Computed values

At the LDA level, Ge on the P site (4-fold site) in calcium silver zinc phosphide (Ca2AgZn2P3) in P63/mmc (1 in 18) (remark: doubtful: it includes the strain energy of another functional's geometry) shows a ΔE_sub of 1.0 eV.
At the r2SCAN level, a neutral N vacancy defect (site 2 of 5) in AsIn6N5 in P3m1 (36-atom cell) shows an average outward movement of the atoms coordinating the defect site of -0.087 angstrom and a largest displacement of a host atom of 0.191 angstrom.
According to PET-OMat-S (machine-learned potential), Cu on the Ni site in hafnium nickel silicide (Hf4NiSi) in P4/mcc (1 in 4) has a ΔE_sub of 0.8 eV.
At the r2SCAN+rVV10 level, a 2D slab of Bi5S2SbTe7 in Cm (1 layer) (remark: doubtful: it includes the strain energy of another functional's geometry) shows an enthalpy of formation of -0.2 eV per atom.
At the PBEsol level, Sc on the Ca site in calcium copper selenide (CaCu3Se3) in R-3 (1 in 4) shows a ΔE_sub of -0.2 eV.
According to r2SCAN+SOC, Re on the Ta site in D022 Al3Ta (1 in 9) has a ΔE_sub of 1.0 eV.
According to HISS, the (100) surface of BaY2NiO5 in Immm (3.7 Å film) (remark: not the ground state) has an E_vac − E_CBM of 1.4 eV.
At the PBEsol level, neutral antisite Zr on the Fe sublattice in ordered Zr0.25Ti0.75Fe in P4/mmm (32-atom cell, from the pure elements) shows a defect formation enthalpy ΔHf of 2.9 eV.